Simulation summary

With DD-RSH-CAM, we obtain for substitutional vanadium on the strontium site in BaSr3F8 (space group Pm-3m, No. 221) a (0/-1) CTL above the VBM of 10.58 eV, a (0/-1) CTL below the CBM of 1.90 eV, a (-1/-3) CTL above the VBM of 11.78 eV and a (-1/-3) CTL below the CBM of 0.70 eV. Calculations on substitutional magnesium on the praseodymium site in PrOBr (space group P4/nmm, No. 129) with r2SCAN+rVV10 with HSE06 band edges (remark: 4f levels left out) yield a (0/-1) CTL above the VBM of 0.71 eV and a (0/-1) CTL below the CBM of 4.81 eV. With r2SCAN+rVV10 with HSE06 band edges, we obtain for Hg on Mg's site in Mg3HgSe4 (space group P-43m) (remark: further charges may be stable) a (+2/0) CTL above the VBM of 0.13 eV and a (+2/0) CTL below the CBM of 2.20 eV. With r2SCAN with HSE06 band edges, we obtain for a sulfur vacancy in stephanite (Ag5SbS4) (site 4a: 0 0.03 0.65) (remark: further charges may be stable; From another starting structure this defect rearranged the whole cell, so a lower form exists, its energies are upper limits, and its levels may be wrong) a (+2/0) CTL above the VBM of 0.34 eV and a (+2/0) CTL below the CBM of 1.22 eV. Calculations on substitutional nitrogen on the oxygen site in SrTiO3 (space group P4mm, No. 99) (site 1b, x/a = 0.5, y/b = 0.5, z/c = 0.02) with r2SCAN with HSE06 band edges (remark: further charges may be stable; By its imaginary polar vibration the perfect crystal would distort at 0 K, and these numbers are for the undistorted form) yield a (+3/+2) CTL above the VBM of 1.01 eV, a (+3/+2) CTL below the CBM of 2.35 eV, a (+2/-1) CTL above the VBM of 1.39 eV and a (+2/-1) CTL below the CBM of 1.96 eV. With r2SCAN with HSE06 band edges, we obtain for substitutional fluorine on the sulfur site in HgBeS2 (space group Pna21, No. 33) (site 4a: 0.11 0.16 0.6) a (+1/-1) CTL above the VBM of 1.65 eV and a (+1/-1) CTL below the CBM of 0.93 eV. With r2SCAN with HSE06 band edges, we obtain for substitutional indium on the zinc site in ZnAlON (space group Pmc21, No. 26) a (+1/0) CTL above the VBM of 3.40 eV and a (+1/0) CTL below the CBM of 0.05 eV. With r2SCAN with HSE06 band edges, we obtain for interstitial Ta in AlTaO4 (space group I41md) (remark: further charges may be stable) a (+1/0) CTL above the VBM of 3.86 eV, a (+1/0) CTL below the CBM of 0.42 eV, a (0/-1) CTL above the VBM of 4.08 eV and a (0/-1) CTL below the CBM of 0.19 eV. With HSE06, we obtain for N on O's site in TeSeO4 (space group Cc) (site 4a at 0.19 0.39 0.18) a (+1/0) CTL above the VBM of 0.86 eV, a (+1/0) CTL below the CBM of 3.33 eV, a (0/-1) CTL above the VBM of 0.92 eV and a (0/-1) CTL below the CBM of 3.27 eV. Calculations on interstitial oxygen next to substitutional magnesium on the silicon site in 4H-SiC (space group P63mc, No. 186) with HSE06 yield a (+1/0) CTL above the VBM of 0.29 eV, a (+1/0) CTL below the CBM of 2.85 eV, a (0/-1) CTL above the VBM of 0.97 eV, a (0/-1) CTL below the CBM of 2.17 eV, a (-1/-2) CTL above the VBM of 2.39 eV and a (-1/-2) CTL below the CBM of 0.75 eV. With HSE06, we obtain for a sulfur vacancy in Cu2MgSiSeS3 (space group Cm, No. 8) (site 2a: 0.89 0 0.73) (remark: further charges may be stable) a (+2/0) CTL above the VBM of 0.45 eV, a (+2/0) CTL below the CBM of 2.24 eV, a (0/-2) CTL above the VBM of 2.26 eV and a (0/-2) CTL below the CBM of 0.43 eV. With HSE06, we obtain for substitutional lead on the bismuth site in BiSb3O9 (space group P21/m, No. 11) a (+1/0) CTL above the VBM of 0.82 eV, a (+1/0) CTL below the CBM of 2.86 eV, a (0/-1) CTL above the VBM of 0.98 eV and a (0/-1) CTL below the CBM of 2.70 eV. Calculations on substitutional nickel on the vanadium site in Ba2VN3 (space group Cmce, No. 64) with HSE06 yield a (+2/+1) CTL above the VBM of 0.39 eV, a (+2/+1) CTL below the CBM of 2.01 eV, a (+1/0) CTL above the VBM of 1.47 eV, a (+1/0) CTL below the CBM of 0.93 eV, a (0/-1) CTL above the VBM of 1.58 eV and a (0/-1) CTL below the CBM of 0.82 eV. With r2SCAN with HSE06 band edges, we obtain for substitutional praseodymium on the scandium site in wolframite-type ScTaO4 (remark: further charges may be stable; 4f levels left out) a (+4/0) CTL above the VBM of 0.66 eV and a (+4/0) CTL below the CBM of 5.14 eV. With r2SCAN with HSE06 band edges, we obtain for Co on Ta's site in TbTaO4 (space group C2/c) (remark: 4f levels left out) a (-1/-2) CTL above the VBM of 2.45 eV, a (-1/-2) CTL below the CBM of 3.26 eV, a (-2/-3) CTL above the VBM of 3.60 eV and a (-2/-3) CTL below the CBM of 2.11 eV. With HSE06, we obtain for interstitial O in HgCd2O3 (space group R-3m) a (+1/0) CTL above the VBM of 0.54 eV and a (+1/0) CTL below the CBM of 0.78 eV. With HSE06, we obtain for Se on Cd's site in wurtzite CdSe (space group P63mc) a (+2/+1) CTL above the VBM of 0.21 eV, a (+2/+1) CTL below the CBM of 1.37 eV, a (+1/0) CTL above the VBM of 0.44 eV and a (+1/0) CTL below the CBM of 1.14 eV. Calculations on substitutional germanium on the aluminum site next to substitutional chlorine on the oxygen site in corundum (Al2O3) with r2SCAN yield a (+2/0) CTL above the VBM of 3.92 eV, a (0/-1) CTL above the VBM of 6.18 eV and a (-1/-2) CTL above the VBM of 6.84 eV. Calculations on interstitial H in Zr(PO4)F (space group C2/c) with DD-RSH-CAM yield a (+1/-1) CTL above the VBM of 6.15 eV and a (+1/-1) CTL below the CBM of 2.53 eV. With r2SCAN with HSE06 band edges, we obtain for N on O's site in Al2MoO6 (space group P42/mnm) (site 8j at 0.3 0.3 0.33) a (0/-1) CTL above the VBM of 1.03 eV and a (0/-1) CTL below the CBM of 1.18 eV. With HSE06, we obtain for Mg on Sb's site in rhombohedral Sb2Te3 (space group R-3m) a (0/-1) CTL above the VBM of 0.00 eV and a (0/-1) CTL below the CBM of 0.45 eV. Calculations on substitutional phosphorus on the selenium site in Ge4Se9 (space group Pca21, No. 29) (site 4a: 0.18 0.54 0.81) with r2SCAN+rVV10 with HSE06 band edges yield a (+1/0) CTL above the VBM of 0.79 eV, a (+1/0) CTL below the CBM of 1.49 eV, a (0/-1) CTL above the VBM of 0.88 eV and a (0/-1) CTL below the CBM of 1.39 eV. With HSE06, we obtain for an aluminum vacancy in grossite CaAl4O7 (8f site, fractional coordinates 0.12, 0.44, 0.74) a (+2/+1) CTL above the VBM of 0.14 eV, a (+2/+1) CTL below the CBM of 5.68 eV, a (+1/0) CTL above the VBM of 1.43 eV, a (+1/0) CTL below the CBM of 4.40 eV, a (0/-1) CTL above the VBM of 1.48 eV and a (0/-1) CTL below the CBM of 4.35 eV. Calculations on a gallium vacancy in MgGa2Se2S2 (space group R-3m, No. 166) with HSE06 yield a (+2/+1) CTL above the VBM of 0.00 eV, a (+2/+1) CTL below the CBM of 2.38 eV, a (+1/-1) CTL above the VBM of 1.17 eV, a (+1/-1) CTL below the CBM of 1.21 eV, a (-1/-3) CTL above the VBM of 2.00 eV and a (-1/-3) CTL below the CBM of 0.38 eV. With r2SCAN with HSE06 band edges, we obtain for a phosphorus self-interstitial in In3AlP4 (space group P-43m, No. 215) a (+3/+1) CTL above the VBM of 0.08 eV, a (+3/+1) CTL below the CBM of 1.92 eV, a (+1/0) CTL above the VBM of 1.09 eV, a (+1/0) CTL below the CBM of 0.91 eV, a (0/-1) CTL above the VBM of 1.48 eV and a (0/-1) CTL below the CBM of 0.52 eV. Calculations on substitutional carbon on the oxygen site in La2O2(SO4) (space group C2/c, No. 15) (8f site, fractional coordinates 0.09, 0.37, 0.79) with HSE06 (remark: further charges may be stable) yield a (+4/+2) CTL above the VBM of 2.11 eV, a (+4/+2) CTL below the CBM of 4.69 eV, a (+2/-1) CTL above the VBM of 3.30 eV, a (+2/-1) CTL below the CBM of 3.49 eV, a (-1/-2) CTL above the VBM of 3.60 eV and a (-1/-2) CTL below the CBM of 3.19 eV. Calculations on Ir vacancy in ternary skutterudite Ge3Ir2S3 (space group R-3) (site 18f at 0.0 0.5 0.75) with r2SCAN with HSE06 band edges (remark: further charges may be stable) yield a (0/-1) CTL above the VBM of 0.27 eV, a (0/-1) CTL below the CBM of 1.33 eV, a (-1/-2) CTL above the VBM of 0.85 eV, a (-1/-2) CTL below the CBM of 0.74 eV, a (-2/-3) CTL above the VBM of 0.94 eV and a (-2/-3) CTL below the CBM of 0.65 eV. With DD-RSH-CAM, we obtain for O vacancy in CaHAsO4·H2O (space group Pbcn) (remark: further charges may be stable) a (+2/0) CTL above the VBM of 5.19 eV and a (+2/0) CTL below the CBM of 3.83 eV. With HSE06, we obtain for interstitial hydrogen in ZnGa3ON3 (space group P1, No. 1) a (+1/0) CTL above the VBM of 2.58 eV and a (+1/0) CTL below the CBM of 0.03 eV. With HSE06, we obtain for substitutional hafnium on the zinc site in zinc-blende ZnSe (remark: further charges may be stable) a (+2/+1) CTL above the VBM of 1.75 eV and a (+2/+1) CTL below the CBM of 0.67 eV. Calculations on interstitial hydrogen in antiferroelectric PbZrO3 with r2SCAN with HSE06 band edges (remark: further charges may be stable) yield a (+1/-1) CTL above the VBM of 2.94 eV and a (+1/-1) CTL below the CBM of 0.92 eV. Calculations on a hafnium vacancy in Hf2ON2 (space group I4/mmm, No. 139) with HSE06 yield a (-3/-4) CTL above the VBM of 1.55 eV and a (-3/-4) CTL below the CBM of 1.47 eV.